Simulation summary

At the a collision-limit estimate on PBE0-D3(BJ) with Lindemann falloff level, the gas-phase reaction Al(C2H5)2(acac) → Al(C2H5)(acac) + C2H5 (acac: acetylacetonate) (remark: not checked against measurements) shows a log10 of an upper bound on the rate constant in s⁻¹ (300 °C, in 100 Pa of N2) of -6.7.
At the a collision-limit estimate on ωB97M(2)//PBE0-D3(BJ) with Lindemann falloff level, the gas-phase reaction CH3CHCHCCH → CH2CHCHCCH + H (remark: not checked against measurements) shows a log10 of an upper bound on the rate constant in s⁻¹ (300 °C, in 100 Pa of N2) of -15.5.
According to a collision-limit estimate on ωB97M-V//PBE0-D3(BJ) with Lindemann falloff, the gas-phase reaction Ti(CH3)2Cp2 → Ti(CH3)Cp2 + CH3 (remark: not checked against measurements) has a log10 of an upper bound on the rate constant in s⁻¹ (300 °C, in 100 Pa of N2) of 4.1.
At the a collision-limit estimate on PBE0-D3(BJ) with Lindemann falloff level, the gas-phase reaction NbCl3 → NbCl2 + Cl (remark: not checked against measurements) shows a log10 of an upper bound on the rate constant in s⁻¹ (300 °C, in 100 Pa of N2) of -24.1.
At the a collision-limit estimate on PBE0-D3(BJ) with Lindemann falloff level, the gas-phase reaction MoOBr3 → MoBr3 + O (remark: not checked against measurements) shows a log10 of an upper bound on the rate constant in s⁻¹ (300 °C, in 100 Pa of N2) of -35.3.
According to a collision-limit estimate on CCSD(T)//PBE0-D3(BJ) with Lindemann falloff, the gas-phase reaction cymene → cyclo[C(C(CH3)2)CHCHC(CH3)CHCH] + H (cymene: p-cymene) (remark: not checked against measurements) has a log10 of an upper bound on the rate constant in s⁻¹ (300 °C, in 100 Pa of N2) of -16.3.
According to a collision-limit estimate on r²SCAN-D4//PBE0-D3(BJ) with Lindemann falloff, the gas-phase reaction PhMe → cyclo[CCHCHCHCHCH] + CH3 (remark: not checked against measurements) has a log10 of an upper bound on the rate constant in s⁻¹ (300 °C, in 100 Pa of N2) of -17.8.
According to a collision-limit estimate on CCSD(T)//PBE0-D3(BJ) with Lindemann falloff, the gas-phase reaction CH3C(CH2)CH3 → CH3C(CH2)CH2 + H (remark: not checked against measurements) has a log10 of an upper bound on the rate constant in s⁻¹ (300 °C, in 100 Pa of N2) of -16.2.
According to a collision-limit estimate on r²SCAN-D4//PBE0-D3(BJ) with Lindemann falloff, the gas-phase reaction Ni(dmap)2 → Ni(CH3NCH2CH(CH3)O)(dmap) + CH3 (dmap: 1-dimethylamino-2-propoxide) (remark: not checked against measurements; a ground state's spin is unsure) has a log10 of an upper bound on the rate constant in s⁻¹ (300 °C, in 100 Pa of N2) of -1.0.
According to a collision-limit estimate on CCSD(T)//PBE0-D3(BJ) with Lindemann falloff, the gas-phase reaction Al(CH3CH(CH2)CH3)2(dmap) → Al(CH3CH(CH2)CH3)2 + dmap (dmap: 1-dimethylamino-2-propoxide) (remark: not checked against measurements) has a log10 of an upper bound on the rate constant in s⁻¹ (300 °C, in 100 Pa of N2) of -32.0.
According to a collision-limit estimate on PBE0-D3(BJ) with Lindemann falloff, the gas-phase reaction CH3C(CH2)NH2 → CH2C(CH2)NH2 + H (remark: not checked against measurements) has a log10 of an upper bound on the rate constant in s⁻¹ (300 °C, in 100 Pa of N2) of -16.3.
At the a collision-limit estimate on ωB97M(2)//PBE0-D3(BJ) with Lindemann falloff level, the gas-phase reaction Pt(CH3)2(cod) → Pt(CH3)2 + cod (cod: 1,5-cyclooctadiene) (remark: not checked against measurements) shows a log10 of an upper bound on the rate constant in s⁻¹ (300 °C, in 100 Pa of N2) of -3.2.